Calculated properties

1. thermal ALD of NiSi on Ni/Si-terminated NiSi(111) from Ni(CO)4, then SiH3Cl, doses: 10 Pa for 2 s then 100 Pa for 10 s, with 5 s purges: a mean-field microkinetic model on optB88-vdW//rev-vdW-DF2 (worse than guessing on published processes) (remark: this model missed its lab check; growth from the precursor alone may be false; the model has no sink for the precursor's carbon, so any that stays limits growth; no growth of NiSi, with solid C favoured; that may be false, as this functional puts deposition too far uphill) net Ni growth per cycle (100 °C) 0.00 atoms/nm², net Si growth per cycle (100 °C) 0.010 atoms/nm²
2. thermal (non-plasma) ALD of Ni on Ni(111), a Ni(CH2CHCH2)Cp half-cycle followed by a N2O half-cycle, doses: 10 Pa for 2 s then 100 Pa for 10 s, with 5 s purges: a mean-field microkinetic model on RPBE//rev-vdW-DF2 (worse than guessing on published processes) (remark: this model missed its lab check; the model has no sink for the precursor's carbon, so any that stays limits growth; no growth of Ni; that may be false, as this functional puts deposition too far uphill) net Ni growth per cycle (100 °C) 0.00 atoms/nm², net Ni growth per cycle (200 °C) 0.00 atoms/nm², net Ni growth per cycle (300 °C) 0.00 atoms/nm², net Ni growth per cycle (400 °C) 0.00 atoms/nm²